Relaxed structures from a DFT study of Pb at the coincidence interface of Cu(111) with N-terminated TiN(111)

They can include metastable forms and reference structures, such as a clean host or a free molecule. Learned potentials proposed many of the starting structures, and made any amorphous part.

A slab (Cu83N36PbTi27), relaxed in r2SCAN with the first 30 atoms held:
147
Lattice="7.5849 4.3791 0 -7.5849 4.3791 0 0 0 34.14" pbc="T T F"
Ti -0.851 1.46 12.562
Ti -3.37 2.925 12.562
Ti 1.687 2.925 12.562
Ti -5.908 4.39 12.562
Ti -0.851 4.39 12.562
Ti 4.206 4.39 12.562
Ti -3.38 5.839 12.562
Ti 1.677 5.839 12.562
Ti -0.842 7.304 12.562
N -5.062 2.925 13.506
N -0.005 2.925 13.506
N 5.052 2.925 13.506
N -0.005 0.006 13.638
N -2.534 1.465 13.649
N 2.523 1.465 13.649
N -2.534 4.385 13.638
N 2.523 4.385 13.638
N -0.005 5.844 13.649
Cu -1.256 0.756 15.253
Cu -2.558 2.927 15.253
Cu 2.499 2.927 15.253
Cu -6.316 5.093 15.253
Cu -3.784 5.134 15.253
Cu -1.259 5.093 15.253
Cu 1.273 5.135 15.253
Cu 3.798 5.093 15.253
Cu -0.029 7.306 15.253
Cu -5.062 2.925 15.401
Cu -0.005 2.925 15.401
Cu 5.052 2.925 15.401
N -0.005 0.006 6.502
N -2.533 1.465 6.502
N 2.523 1.465 6.502
N -5.062 2.925 6.501
N -0.005 2.925 6.501
N 5.051 2.925 6.502
N -2.533 4.385 6.502
N 2.523 4.385 6.502
N -0.005 5.844 6.501
Ti 0.838 1.465 7.309
Ti -1.691 2.925 7.309
Ti 3.366 2.925 7.309
Ti -4.219 4.385 7.309
Ti 0.838 4.385 7.309
Ti 5.894 4.385 7.309
Ti -1.691 5.844 7.309
Ti 3.366 5.845 7.309
Ti 0.838 7.304 7.309
N -0.848 1.464 8.846
N -3.375 2.925 8.846
N 1.681 2.925 8.846
N -5.905 4.385 8.846
N -0.848 4.385 8.846
N 4.209 4.385 8.846
N -3.376 5.843 8.846
N 1.68 5.843 8.846
N -0.847 7.304 8.846
Ti -0.004 0.004 9.992
Ti -2.533 1.464 9.993
Ti 2.524 1.464 9.992
Ti -5.061 2.924 9.993
Ti -0.004 2.924 9.993
Ti 5.052 2.924 9.993
Ti -2.533 4.383 9.992
Ti 2.524 4.384 9.992
Ti -0.004 5.843 9.992
N 0.838 1.465 11.237
N -1.69 2.924 11.236
N 3.366 2.924 11.236
N -4.219 4.384 11.236
N 0.838 4.384 11.236
N 5.894 4.384 11.236
N -1.69 5.844 11.237
N 3.367 5.844 11.237
N 0.838 7.303 11.236
Cu -0.003 0.007 17.307
Cu -2.533 4.387 17.308
Cu 2.525 4.384 17.308
Cu -1.281 2.199 17.356
Cu 1.265 2.186 17.352
Cu 3.777 2.197 17.352
Cu -5.053 4.396 17.352
Cu 0.002 4.398 17.356
Cu 5.062 4.397 17.355
Cu -1.261 6.565 17.355
Cu 1.249 6.574 17.356
Cu 3.794 6.563 17.356
Cu -2.53 1.467 19.43
Cu -0.004 1.465 19.407
Cu 2.527 1.468 19.413
Cu -6.325 3.659 19.406
Cu -3.791 3.657 19.406
Cu -1.276 3.664 19.409
Cu 1.265 3.659 19.406
Cu 3.79 3.66 19.407
Cu 6.33 3.663 19.41
Cu -2.53 5.845 19.407
Cu -0.002 5.848 19.431
Cu 2.525 5.835 19.41
Cu -1.255 0.747 21.492
Cu 1.265 0.74 21.47
Cu -2.533 2.933 21.491
Cu -0.015 2.942 21.461
Cu 2.531 2.933 21.469
Cu 5.078 2.941 21.463
Cu -3.787 5.118 21.469
Cu -1.268 5.125 21.493
Cu 1.265 5.112 21.491
Cu 3.797 5.112 21.492
Cu 0.011 7.312 21.492
Cu 2.532 7.288 21.461
Cu 1.217 2.226 23.488
Cu 3.838 2.226 23.486
Cu -5.057 4.334 23.488
Cu 0.002 0.011 23.566
Cu -1.28 2.208 23.562
Cu -2.533 4.39 23.565
Cu -0.017 4.397 23.562
Cu 2.527 4.384 23.565
Cu 5.073 4.396 23.561
Cu -1.251 6.589 23.561
Cu 1.264 6.56 23.562
Cu 3.791 6.559 23.562
Cu -2.526 1.472 25.652
Cu -0.095 1.468 25.655
Cu -3.738 3.578 25.653
Cu -1.256 3.658 25.654
Cu 1.222 3.747 25.653
Cu 3.84 3.747 25.655
Cu 6.318 3.658 25.653
Cu -2.428 5.845 25.655
Cu 0.003 5.85 25.652
Cu 2.532 5.856 25.654
Cu 1.216 7.957 25.655
Pb 2.53 1.47 25.751
Cu -5.053 2.947 27.732
Cu -2.505 2.924 27.722
Cu 0.016 2.925 27.733
Cu 5.047 2.924 27.734
Cu -1.246 5.108 27.724
Cu 1.271 5.143 27.722
Cu 3.792 5.141 27.724
Cu 6.309 5.107 27.724
Cu -0.016 7.305 27.724
Cu 1.208 0.708 27.957
Cu 2.531 3.001 27.954
Cu -3.729 5.086 27.955

A slab (Cu83N36PbTi27), relaxed in r2SCAN with the first 30 atoms held:
147
Lattice="7.5849 4.3791 0 -7.5849 4.3791 0 0 0 34.14" pbc="T T F"
Ti -0.851 1.46 12.562
Ti -3.37 2.925 12.562
Ti 1.687 2.925 12.562
Ti -5.908 4.39 12.562
Ti -0.851 4.39 12.562
Ti 4.206 4.39 12.562
Ti -3.38 5.839 12.562
Ti 1.677 5.839 12.562
Ti -0.842 7.304 12.562
N -5.062 2.925 13.506
N -0.005 2.925 13.506
N 5.052 2.925 13.506
N -0.005 0.006 13.638
N -2.534 1.465 13.649
N 2.523 1.465 13.649
N -2.534 4.385 13.638
N 2.523 4.385 13.638
N -0.005 5.844 13.649
Cu -1.256 0.756 15.253
Cu -2.558 2.927 15.253
Cu 2.499 2.927 15.253
Cu -6.316 5.093 15.253
Cu -3.784 5.134 15.253
Cu -1.259 5.093 15.253
Cu 1.273 5.135 15.253
Cu 3.798 5.093 15.253
Cu -0.029 7.306 15.253
Cu -5.062 2.925 15.401
Cu -0.005 2.925 15.401
Cu 5.052 2.925 15.401
N -0.005 0.006 6.504
N -2.533 1.465 6.505
N 2.523 1.466 6.504
N -5.062 2.925 6.504
N -0.006 2.925 6.503
N 5.051 2.925 6.504
N -2.534 4.385 6.504
N 2.523 4.385 6.504
N -0.005 5.845 6.504
Ti 0.837 1.466 7.311
Ti -1.69 2.925 7.312
Ti 3.366 2.925 7.312
Ti -4.219 4.385 7.311
Ti 0.837 4.385 7.311
Ti 5.894 4.385 7.311
Ti -1.691 5.845 7.311
Ti 3.366 5.845 7.311
Ti 0.838 7.304 7.312
N -0.848 1.464 8.847
N -3.375 2.925 8.847
N 1.681 2.925 8.847
N -5.905 4.385 8.848
N -0.848 4.385 8.847
N 4.209 4.385 8.847
N -3.376 5.843 8.847
N 1.68 5.843 8.847
N -0.847 7.304 8.847
Ti -0.004 0.004 9.992
Ti -2.533 1.464 9.993
Ti 2.524 1.464 9.993
Ti -5.061 2.924 9.994
Ti -0.005 2.924 9.994
Ti 5.052 2.924 9.994
Ti -2.533 4.384 9.993
Ti 2.524 4.384 9.992
Ti -0.004 5.843 9.993
N 0.838 1.465 11.237
N -1.69 2.925 11.237
N 3.366 2.924 11.237
N -4.219 4.384 11.236
N 0.838 4.384 11.236
N 5.894 4.384 11.236
N -1.69 5.844 11.237
N 3.366 5.844 11.237
N 0.838 7.303 11.237
Cu -0.004 0.003 17.308
Cu -2.533 4.383 17.308
Cu 2.523 4.383 17.309
Cu -1.281 2.195 17.354
Cu 1.264 2.182 17.355
Cu 3.776 2.194 17.355
Cu -5.054 4.394 17.354
Cu 0.002 4.394 17.354
Cu 5.059 4.394 17.355
Cu -1.263 6.563 17.354
Cu 1.246 6.573 17.353
Cu 3.794 6.561 17.354
Cu -2.534 1.462 19.424
Cu -0.009 1.456 19.409
Cu 2.523 1.462 19.423
Cu -6.329 3.654 19.409
Cu -3.793 3.653 19.409
Cu -1.273 3.655 19.409
Cu 1.263 3.653 19.408
Cu 3.784 3.654 19.408
Cu 6.32 3.653 19.409
Cu -2.534 5.836 19.41
Cu -0.005 5.841 19.424
Cu 2.522 5.837 19.41
Cu 1.259 0.732 21.481
Cu -5.06 2.925 21.475
Cu -2.532 2.922 21.48
Cu -0.002 2.92 21.472
Cu 2.525 2.922 21.481
Cu 5.052 2.921 21.472
Cu -3.795 5.112 21.481
Cu -1.266 5.108 21.484
Cu 1.263 5.11 21.481
Cu 3.787 5.109 21.481
Cu 6.315 5.108 21.483
Cu -0.004 7.302 21.48
Cu -1.268 2.189 23.542
Cu 1.262 2.192 23.547
Cu 3.786 2.192 23.548
Cu -5.062 4.386 23.549
Cu -2.533 4.38 23.543
Cu 0.002 4.374 23.549
Cu 2.523 4.376 23.549
Cu 7.579 4.38 23.544
Cu -1.27 6.567 23.542
Cu 1.261 6.569 23.542
Cu 3.785 6.569 23.542
Cu 5.045 4.375 23.551
Cu 0.006 1.465 25.601
Cu 2.527 1.478 25.629
Cu 1.278 3.641 25.629
Cu 3.776 3.641 25.63
Cu -6.32 3.651 25.597
Cu -3.796 3.651 25.599
Cu -1.264 3.651 25.597
Cu 6.317 3.651 25.597
Cu -2.537 5.844 25.603
Cu -0.001 5.838 25.598
Cu 2.527 5.83 25.604
Cu 5.055 5.838 25.596
Cu -5.06 2.922 27.638
Cu -2.532 2.92 27.637
Cu -0.045 2.915 27.647
Cu -6.347 5.074 27.647
Cu -3.773 5.075 27.649
Cu -1.264 5.106 27.638
Cu 3.808 5.146 27.649
Cu 6.314 5.106 27.635
Cu -2.49 7.294 27.648
Cu -0.003 7.298 27.637
Cu 1.242 5.146 27.651
Pb 2.525 2.918 28.605

A slab (Cu84N36PbTi27), relaxed in r2SCAN with the first 30 atoms held:
148
Lattice="7.5849 4.3791 0 -7.5849 4.3791 0 0 0 34.14" pbc="T T F"
Ti -0.851 1.46 12.562
Ti -3.37 2.925 12.562
Ti 1.687 2.925 12.562
Ti -5.908 4.39 12.562
Ti -0.851 4.39 12.562
Ti 4.206 4.39 12.562
Ti -3.38 5.839 12.562
Ti 1.677 5.839 12.562
Ti -0.842 7.304 12.562
N -5.062 2.925 13.506
N -0.005 2.925 13.506
N 5.052 2.925 13.506
N -0.005 0.006 13.638
N -2.534 1.465 13.649
N 2.523 1.465 13.649
N -2.534 4.385 13.638
N 2.523 4.385 13.638
N -0.005 5.844 13.649
Cu -1.256 0.756 15.253
Cu -2.558 2.927 15.253
Cu 2.499 2.927 15.253
Cu -6.316 5.093 15.253
Cu -3.784 5.134 15.253
Cu -1.259 5.093 15.253
Cu 1.273 5.135 15.253
Cu 3.798 5.093 15.253
Cu -0.029 7.306 15.253
Cu -5.062 2.925 15.401
Cu -0.005 2.925 15.401
Cu 5.052 2.925 15.401
Pb -0.849 1.464 4.795
N -0.026 0.042 6.459
N -2.491 1.465 6.459
N 2.501 1.465 6.511
N -0.026 2.888 6.459
N 5.063 2.944 6.511
N -2.522 4.365 6.511
N 2.521 4.388 6.481
N -0.002 5.844 6.481
N 2.521 7.301 6.482
Ti 3.365 2.926 7.337
Ti -4.22 4.383 7.337
Ti 0.843 4.393 7.314
Ti -1.689 5.844 7.337
Ti 3.356 5.844 7.315
Ti 0.842 7.295 7.315
Ti 0.876 1.465 7.432
Ti -1.71 2.958 7.432
Ti 5.875 4.351 7.432
N -0.848 1.464 8.843
N -3.374 2.92 8.807
N 1.677 2.927 8.807
N -5.91 4.383 8.808
N -0.844 4.382 8.808
N 4.209 4.391 8.808
N -3.377 5.843 8.817
N 1.68 5.843 8.781
N -0.842 7.307 8.807
Ti -0.004 0.004 10.022
Ti -2.533 1.465 10.022
Ti 2.532 1.464 10.015
Ti -5.06 2.926 9.999
Ti -0.004 2.924 10.022
Ti 5.048 2.917 10.015
Ti -2.537 4.391 10.015
Ti 2.525 4.382 9.997
Ti -0.006 5.844 9.998
N 0.84 1.465 11.241
N -1.691 2.926 11.241
N 3.366 2.926 11.238
N -4.22 4.382 11.238
N 0.839 4.387 11.234
N 5.893 4.382 11.241
N -1.688 5.844 11.238
N 3.363 5.844 11.234
N 0.84 7.3 11.234
Cu -0.005 0.006 17.307
Cu -2.533 4.385 17.307
Cu 2.523 4.385 17.307
Cu -1.282 2.196 17.353
Cu 1.265 2.185 17.354
Cu 3.775 2.196 17.353
Cu -5.054 4.396 17.353
Cu 0.002 4.396 17.353
Cu 5.059 4.396 17.353
Cu -1.263 6.564 17.354
Cu 1.247 6.576 17.353
Cu 3.793 6.564 17.354
Cu -2.534 1.466 19.422
Cu -0.007 1.461 19.408
Cu 2.523 1.466 19.422
Cu -6.329 3.659 19.407
Cu -3.793 3.657 19.407
Cu -1.272 3.659 19.407
Cu 1.264 3.657 19.407
Cu 3.784 3.659 19.407
Cu 6.32 3.657 19.407
Cu -2.535 5.84 19.408
Cu -0.005 5.845 19.422
Cu 2.522 5.84 19.408
Cu -1.267 0.737 21.479
Cu 1.26 0.737 21.479
Cu -5.06 2.927 21.47
Cu -2.532 2.928 21.479
Cu -0.003 2.927 21.47
Cu 2.525 2.928 21.479
Cu 5.053 2.927 21.47
Cu -3.795 5.116 21.479
Cu -1.269 5.116 21.479
Cu 1.261 5.116 21.479
Cu 3.788 5.116 21.479
Cu -0.003 7.307 21.479
Cu -0.004 0.007 23.543
Cu -3.797 2.198 23.542
Cu -1.267 2.198 23.542
Cu 1.26 2.197 23.542
Cu 3.79 2.198 23.542
Cu -5.06 4.386 23.542
Cu -2.532 4.386 23.543
Cu -0.004 4.386 23.542
Cu 2.524 4.386 23.543
Cu 5.053 4.386 23.542
Cu -1.268 6.577 23.542
Cu 1.261 6.577 23.542
Cu -2.529 1.469 25.601
Cu -0.001 1.469 25.602
Cu 2.527 1.469 25.601
Cu -6.322 3.659 25.602
Cu -3.793 3.659 25.602
Cu -1.265 3.659 25.602
Cu 1.263 3.659 25.602
Cu 3.792 3.659 25.602
Cu 6.32 3.659 25.602
Cu -2.529 5.848 25.602
Cu -0.001 5.848 25.601
Cu 2.527 5.848 25.602
Cu -1.267 0.738 27.643
Cu 1.262 0.739 27.643
Cu -5.059 2.928 27.643
Cu -2.531 2.928 27.643
Cu -0.002 2.928 27.643
Cu 2.526 2.928 27.643
Cu 5.054 2.928 27.643
Cu -3.795 5.118 27.643
Cu -1.267 5.118 27.643
Cu 1.261 5.118 27.643
Cu 3.79 5.118 27.643
Cu -0.003 7.307 27.643
